Calculated properties

Within r²SCAN+rVV10, GaP(110) [F-43m] on Dy2O3(110) [Ia-3] is found to have an ideal work of separation (W_sep) of 1.57 J/m², a shortest nearest-neighbor distance across the interface of 1.92 Å and an interface dipole of 2.73 eV.
P63/mmc WSe2(0001) on F-43m CuI(110) was studied in r²SCAN+rVV10, where its ideal work of separation (W_sep) equals 0.21 J/m², its shortest nearest-neighbor distance across the interface equals 3.75 Å and its interface dipole equals 0.13 eV.
Within r²SCAN+rVV10, Pm-3m VIr3(111) on Fdd2 PtF4(010) (remark: this method failed a lab check: work of separation) is found to have an ideal work of separation (W_sep) of 3.27 J/m².
Within r²SCAN+rVV10, P-3m1 MgI2(0001) on F-43m BN(110) is found to have an ideal work of separation (W_sep) of 0.29 J/m², a shortest nearest-neighbor distance across the interface of 3.48 Å and an interface dipole of -0.23 eV.
the Sb2O3(100)/Mg(0001) interface was studied in r²SCAN+rVV10 (remark: this method failed its lab check), where its separation work equals 0.31 J/m², its metal–substrate work of adhesion Wa (not exceeding 2σ_metal) equals 0.31 J/m² and its wetting angle θ equals 123 deg.
Within r²SCAN+rVV10, K2PtS2(001) [Immm] on BaO(100) [Fm-3m] is found to have an ideal work of separation (W_sep) of 0.39 J/m², a shortest nearest-neighbor distance across the interface of 2.55 Å and an interface dipole of -1.04 eV.
I4/mcm Hf2Si(101) on P-3m1 SrMg2Sb2(0001) was studied in r²SCAN+rVV10 (remark: this method failed a lab check: work of separation), where its ideal work of separation (W_sep) equals 1.75 J/m².
Within r²SCAN+rVV10, Fddd TiGe2(111) on I4/m Ga2Te5(101) (remark: this method failed a lab check: work of separation) is found to have an ideal work of separation (W_sep) of 0.78 J/m².
Within r²SCAN+rVV10, Ti3Al(0001) [P63/mmc] on BaMgF4(010) [Cmc21] (remark: this method failed a lab check: work of separation) is found to have an ideal work of separation (W_sep) of 0.67 J/m².
Within r²SCAN+rVV10, P-3m1 NiTe2(0001) on Pm-3m Sr3SnO(100) is found to have an ideal work of separation (W_sep) of 1.50 J/m², a shortest nearest-neighbor distance across the interface of 3.15 Å and a Φ(NiTe2) − Φ(Sr3SnO) of 1.70 eV.
Within r²SCAN+rVV10, VB2(10-11) [P6/mmm] on BeAl2O4(100) [Pnma] (remark: this method failed a lab check: work of separation) is found to have an ideal work of separation (W_sep) of 1.45 J/m².
GaAs(111)B [F-43m] on InP(111)A [F-43m], lattice match 3 was studied in r²SCAN+rVV10, where its ideal work of adhesion equals 2.03 J/m², its distance between the closest film and substrate atoms equals 2.42 Å and its interface dipole equals 0.57 eV.
Dy2O3(110) [Ia-3] on Ga2AsP(112) [P-4m2] [zincblende (110)] was studied in r²SCAN+rVV10, where its ideal work of separation (W_sep) equals 1.55 J/m², its shortest nearest-neighbor distance across the interface equals 1.90 Å and its interface dipole equals -2.51 eV.
Within r²SCAN+rVV10, CuPd(110) on HfO2(210) (polar orthorhombic hafnia structure) (remark: this method failed a lab check: a work of adhesion's change between two substrates) is found to have a separation work of 1.42 J/m², a metal–substrate work of adhesion Wa (not exceeding 2σ_metal) of 1.42 J/m² and a wetting angle θ of 106 deg.
Within r²SCAN+rVV10, BaMg2Bi2(0001) [P-3m1] on BAs(110) [F-43m] is found to have an ideal work of separation (W_sep) of 0.53 J/m², a shortest nearest-neighbor distance across the interface of 2.26 Å and an interface dipole of -1.40 eV.
Within r²SCAN+rVV10, the VSi2(11−21)/CuAu(101) interface is found to have a separation work of 2.57 J/m², a metal–substrate work of adhesion Wa (not exceeding 2σ_metal) of 2.57 J/m² and an equilibrium interfacial distance d0 of 1.90 Å.
TiNb3O6(10-11) [R-3] on La2Zr2O7(110) [Fd-3m] was studied in r²SCAN+rVV10, where its ideal work of separation (W_sep) equals 1.13 J/m², its shortest nearest-neighbor distance across the interface equals 1.87 Å and its interface dipole equals 0.88 eV.
the VN(001)/Au(001) interface was studied in r²SCAN+rVV10, where its separation work equals 1.54 J/m², its metal–substrate work of adhesion Wa (not exceeding 2σ_metal) equals 1.54 J/m², its wetting angle θ equals 84 deg and its equilibrium interfacial distance d0 equals 2.47 Å.
La2O3(110) [Ia-3] on Ge3N4(10-10) [P31c] was studied in r²SCAN+rVV10, where its ideal work of separation (W_sep) equals 1.95 J/m², its shortest nearest-neighbor distance across the interface equals 1.75 Å and its interface dipole equals -2.55 eV.
the BaO-terminated BaSnO3(001)/Ag(111) interface was studied in r²SCAN+rVV10 (remark: this method failed a lab check: a work of adhesion's change between two substrates), where its separation work equals 0.57 J/m², its metal–substrate work of adhesion Wa (not exceeding 2σ_metal) equals 0.57 J/m² and its wetting angle θ equals 123 deg.
Within r²SCAN+rVV10, the LaPO4(001)/CuZn(110) interface (remark: this method failed a lab check: a work of adhesion's change between two substrates) is found to have a separation work of 0.62 J/m², a metal–substrate work of adhesion Wa (not exceeding 2σ_metal) of 0.62 J/m² and a wetting angle θ of 128 deg.
Within r²SCAN+rVV10, Sc2Te3(001) [Fddd] on K2S(110) [Fm-3m] is found to have an ideal work of separation (W_sep) of 0.76 J/m², a shortest nearest-neighbor distance across the interface of 2.35 Å and an interface dipole of 1.70 eV.
CdS(10-10) [P63mc] on LiI(100) [Fm-3m] was studied in r²SCAN+rVV10, where its ideal work of separation (W_sep) equals 0.38 J/m², its shortest nearest-neighbor distance across the interface equals 2.43 Å and its interface dipole equals 0.31 eV.
Within r²SCAN+rVV10, Ta2GaC(0001) [P63/mmc] on TaO2(110) [P42/mnm] is found to have an ideal work of separation (W_sep) of 3.15 J/m², a shortest nearest-neighbor distance across the interface of 1.96 Å and a Φ(Ta2GaC) − Φ(TaO2) of 0.80 eV.